First-principles data

According to r2SCAN + harmonic transition-state theory, an O vacancy near the interface of HfO2/SiO2 on Si(110) (0.5 Å into the amorphous SiO2 from interface 1, the upper (110) face of Si against SiO2, total charge +1, reaction: among the atoms of Si-H-Si, a step that breaks Si-H and forms Si-Si and O-H) (remark: one path at one site in one model; a more direct path may be much lower; more than one step, with one saddle converged; only H's modes are counted; no tunnelling; not checked against measurements) has a ratio of forward rate constants for H and D, k_f(H)/k_f(D), at 125 °C of 2.1 and a ratio of forward rate constants for H and D, k_f(H)/k_f(D), at 400 °C of 1.7.
At the r2SCAN + harmonic transition-state theory level, a regular Si-O bond near the interface of SiO2 on 4H-SiC(11-20) (0.2 Å into the 4H-SiC from interface 1, total charge 0, reaction: Si-O + H2O → Si-OH + H-O) (remark: one path at one site in one model; may include a change elsewhere in the stack; only H's modes are counted, with one too many at the saddle; no tunnelling; not checked against measurements) shows a ratio of forward rate constants for H and D, k_f(H)/k_f(D), at 125 °C of 1.1 and a ratio of forward rate constants for H and D, k_f(H)/k_f(D), at 400 °C of 1.1.
At the r2SCAN + harmonic transition-state theory level, a regular Si–O bond in the interfacial region of SiO₂ on Si(001) (0.7 Å into the amorphous SiO2 from interface 1, total charge 0, reaction: among the atoms of Si-O + HCl, a step that breaks Cl-H and forms Si-Cl and O-H) (remark: one path at one site in one model; a more direct path may be much lower; only H's modes are counted; no tunnelling; not checked against measurements) shows a ratio of forward rate constants for H and D, k_f(H)/k_f(D), at 125 °C of 0.7, a ratio of forward rate constants for H and D, k_f(H)/k_f(D), at 400 °C of 1.0, a KIE (k_H/k_D) of the reverse reaction at 125 °C of 1.3 and a KIE (k_H/k_D) of the reverse reaction at 400 °C of 1.3.